Calculated properties

Compound & Case & Method & Normal traction at 18% strain [GPa] & Normal traction at 18.75% strain [GPa] & Normal traction at 19.5% strain [GPa] \\
\hline
interstitial C at the Σ5 (310)[001] symmetric tilt grain boundary in fcc Cu & 0 K tensile test normal to the GB at fixed cross section, one C solute per 0.20 nm² of GB, bicrystal model with 40 sites, 3.6 Å smallest width and 12 Å GB spacing, elongation relative to the clean bicrystal, tension positive & RPBE & 11.8 & 8.8 & 11.4 \\